DFT results

DFT-HSE06 gives the (101̄0) surface plane of trigonal Au₃CuIn₂Sn₆ in P3̄m1 (3.8 Å film) (remark: doubtful: it includes the strain energy of another functional's geometry) a surface formation energy of 0.47 J m-2.
DFT-r2SCAN predicts that the (100) surface of GaAl4P2As3 in I-4m2 (7.9 Å film) has a surface formation energy of 0.89 J m-2.
N12 predicts that the (010) surface plane of monoclinic CdGePAs in Cc (4.1 Å film) (remark: doubtful: it includes the strain energy of another functional's geometry) has a surface formation energy of 0.41 J m-2.
PET-OMat-S (machine-learned potential) gives the (001) surface plane of tetragonal CaIr₄Si₂ in P4₂/mnm (5.7 Å film) a surface formation energy of 1.94 J m-2.
PET-OMat-S (machine-learned potential) gives the (0001) surface plane of hexagonal MgAg₃ in P6₃/mmc (9.5 Å film) a surface formation energy of 0.78 J m-2.
DFT-r2SCAN gives the (11-20) surface of MgBeZnTe3 in P3m1 (8.5 Å film) a surface formation energy of 0.29 J m-2.
DFT-PBEsol gives the (001) surface of Pb4Se3Te in P21/m (10.1 Å film) a surface formation energy of 0.41 J m-2.
SG4 predicts that the (100) surface plane of orthorhombic V₅Ir in Cmmm (8.5 Å film) (remark: doubtful: it includes the strain energy of another functional's geometry) has a surface formation energy of 3.06 J m-2.
DFT-r2SCAN predicts that the (112̄0) surface plane of rhombohedral ordered Hf₁.₅Zr₀.₅CN in R3m (8.1 Å film) has a surface formation energy of 3.34 J m-2.
EAM (force field) predicts that the (112̄0) surface plane of hexagonal TaCu₂ in P6/mmm (6.3 Å film) has a surface formation energy of 1.68 J m-2.
vdW-DF-cx gives the (010) surface plane of triclinic ordered TiTa₀.₅Nb₁.₅ in P1̄ (10.7 Å film) (remark: doubtful: it includes the strain energy of another functional's geometry) a surface formation energy of 2.69 J m-2.
DFT-r2SCAN predicts that the (111) surface plane of cubic HoTl₃ in Pm3̄m (5.4 Å film) (remark: doubtful: it includes the strain energy of another functional's geometry) has a surface formation energy of 0.51 J m-2.
BEEF-vdW gives the (101̄0) surface plane of trigonal Mg₃RhCu₂ in P3̄m1 (15.2 Å film) (remark: doubtful: it includes the strain energy of another functional's geometry) a surface formation energy of 1.21 J m-2.
DFT-r2SCAN gives the (101) surface plane of tetragonal BaAl₂Te₄ in P4/nbm (13.1 Å film) a surface formation energy of 0.47 J m-2.
DFT-PBEsol predicts that the (101̄0) surface plane of hexagonal TaAu₅ in P6̄2m (4.3 Å film) has a surface formation energy of 1.55 J m-2.
r²SCAN+SOC predicts that the (101) surface plane of tetragonal Sc₂RuZn₂ in I4/mmm (6.3 Å film) (remark: doubtful: it includes the strain energy of another functional's geometry) has a surface formation energy of 1.71 J m-2.
PET-OMat-S (machine-learned potential) predicts that the (112̄0) surface plane of rhombohedral Cs₅AuAs₂ in R3̄m (15.3 Å film) has a surface formation energy of 0.16 J m-2.
DFT (LDA) predicts that the (100) surface plane of tetragonal AlSnS₂ in I4/mcm (7.8 Å film) has a surface formation energy of 0.27 J m-2.
DFT-HSE06 gives the (100) surface plane of monoclinic ordered AgGaS₀.₅Se₁.₅ in C2 (16.3 Å film) a surface formation energy of 0.58 J m-2.
DFT-r2SCAN gives the (111) surface plane of L12 VRh₃ (4.3 Å film) a surface formation energy of 2.36 J m-2.
HSEsol predicts that the (100) surface plane of monoclinic Nb₈V₂Mo in C2/m (22.6 Å film) (remark: doubtful: it includes the strain energy of another functional's geometry) has a surface formation energy of 2.87 J m-2.
DFT-PBEsol gives the (001) surface plane of tetragonal Ru₄Ir₄Ni in I4/mmm (7.5 Å film) a surface formation energy of 3.31 J m-2.
DFT-PBEsol gives the (110) surface plane of tetragonal CrRh₄ in I4/m (12.6 Å film) a surface formation energy of 3.05 J m-2.
DFT-HSE06 gives the (101) surface of BiTeS2O in P4/nmm (11.3 Å film) (remark: doubtful: it includes the strain energy of another functional's geometry) a surface formation energy of 0.29 J m-2.